Calculated properties

Task: estimate the hybrid DFT (HSE06) result for a (100) thin film of BaAgCuSb2 (film thickness ~7 Å, plane indexed on the ordered lattice, Co replacing the outermost Cu atoms).
Answer: electronic DOS in a window of about ±0.2 eV centered on the Fermi energy 0.351 states/eV per atom, spin polarisation near the Fermi level 9.43 % and largest atomic spin magnetic moment 1.790 μB

Task: estimate the DFT (r2SCAN) result for SrGe2As2 (R-3m, No. 166) (remark: doubtful: it includes the strain energy of another functional's geometry).
Answer: ΔEf -0.47 eV/atom

Q: What does hybrid DFT (HSE06) give for ordered Ag2Cd0.5Hg0.5SiSeTe3 (Cm, No. 8)?
A: The volumetric mass density is 5.933 g cm⁻³, the mean NN distance is 2.536 Å, the lattice parameter a is 12.58 Å, the b is 8.802 Å, the cell length c is 8.719 Å and the angle between the a and c axes of the conventional cell is 90.74 degrees.

Task: estimate the LC-ωPBE result for scandium substituting for barium in Ba2LaRuO6 (P-1, No. 2) (1/6 substitution) (remark: not the ground state; doubtful).
Answer: calculated largest gap near EF 6.364 eV

Task: estimate the DFT (r2SCAN) result for a (001) thin film of NiFe2Se4 (thickness ≈ 10 Å, S substituted for the outermost Se) (remark: doubtful).
Answer: work function Φ 5.31 eV

Task: estimate the DFT (PBEsol) result for a neutral antimony monovacancy (site 5 of 5) in InGa5AsSb5 (P3m1, No. 156) (36-atom supercell, referenced to the pure elements) (remark: doubtful: this method may have relaxed the cell to another structure than the given one).
Answer: formation energy 1.28 eV

Q: What does hybrid DFT (HSE06) give for Sb substituting for Ge in AgCuHgGeTe4 (I-4) (1 in 4)?
A: The ΔE_sub is 0.82 eV.

Q: What does rev-vdW-DF2 give for niobium substituting for tantalum in TaAt4 (C2/m, No. 12) (12.5% Nb-doped)?
A: The calculated HOMO-LUMO gap is 0.132 eV.

Task: estimate the HSE12s result for a neutral aluminum monovacancy (site 2 of 2) in ordered Ga0.75Al0.25As0.125Sb0.875 (P3m1, No. 156) (supercell size: 48 atoms) (remark: doubtful: the moment doesn't fit the electron count, so bands are partly filled on this k-mesh).
Answer: calculated HOMO-LUMO gap 0.000 eV, total spin moment ms of the cell 1.431 μB and largest atomic spin magnetic moment 0.134 μB

Q: What does hybrid DFT (HSE06) give for boron substituting for silicon in CdSiPAs (I212121, No. 24) (1/10 substitution)?
A: The calculated largest gap near EF is 1.726 eV and the calculated HOMO-LUMO gap is 0.000 eV.

Task: estimate the rigid-ion Morse (force field) result for ordered Sr0.5Ca0.5Ge2O5 (P1, No. 1) (remark: doubtful).
Answer: bulk elastic modulus 138 GPa

Q: What does DFT (PBEsol) give for ordered Cs0.5Rb0.5HBrCl (C2, No. 5)?
A: The average ε∞ is 2.710 and the long-wavelength index of refraction (isotropic average) is 1.646.

Task: estimate the DFT (PBEsol) result for the (001) facet of MgInBr3 (Pnma, No. 62) (7.6 Å thick).
Answer: surface formation energy 0.08 J m⁻²

Task: estimate the hybrid DFT (HSE06) result for a neutral platinum monovacancy in RuPt (P4/nmm, No. 129) (36-atom supercell, Ru-rich conditions) (remark: doubtful: it includes the strain energy of another functional's geometry).
Answer: formation energy 1.96 eV

Q: What does r2SCAN+rVV10 give for the (110) facet of FePt5Zn4 (P4/mmm, No. 123) (4.0 Å thick)?
A: The calculated band gap is 0.00 eV.

Task: estimate the hybrid DFT (HSE06) result for the (110) facet of Cu7Al3 (C2/m, No. 12) (10.7 Å thick).
Answer: work function Φ 4.44 eV